Calculated properties

DFT (LDA) predicts that Na2MgTiSe4 [I-4] (at 1 GPa) (remark: doubtful: it relaxed to a cell whose proportions differ from the given one's by over 8%) has an atomic volume of 25.8 Å³/atom.
DFT-PBEsol gives RuPdCuGa [Pmmm] a lowest Γ-point phonon frequency excluding acoustic modes (imaginary reported as negative) of 86.82 cm-1, an electron-phonon coupling constant λ of 0.298 and an electron MFP at 300 K of 7.545 nm.
hybrid DFT (HSE06) predicts that CaReF6 [R-3] (+2% biaxial strain in the (11-20) plane, other dimensions held) has a calculated band gap Eg of 4.04 eV.
hybrid DFT (HSE06) predicts that Y6In2GaP3 [C2/m] (+1% biaxial strain in the (010) plane) has a calculated band gap Eg of 0.00 eV.
r²SCAN+D3(BJ)-ATM gives Ti3Sn [I4/mmm] a DOS within ~0.2 eV of EF of 1.023 states/eV per atom and an average electron speed at the Fermi level of 2.589 10⁵ m/s.
DFT-PBEsol predicts that Al5P2AsN2 [I-4m2] (at 3 GPa) (remark: doubtful: two programs disagree under PBEsol) has a birefringence (ne − no) of 0.068.
HSEsol predicts that NaAuS3 [C2/c] has a lowest Γ-point phonon frequency excluding acoustic modes (imaginary reported as negative) of -27.42 cm-1.
hybrid DFT (HSE06) predicts that CdHg2ZnTeS3 [Amm2] has a mixing energy relative to CdHg2ZnTe4 and CdHg2ZnS4 in the Amm2 structure of 10.60 meV/atom.